{"compound": "Gd2Cu2Cd", "space_group": "P4/mbm, #127", "method": "r2SCAN", "bulk modulus K [GPa]": 71}
{"compound": "Bi3AlO6", "space_group": "R-3, #148", "method": "r2SCAN+D4", "total magnetic moment per atom [μ_B/atom]": 0.0}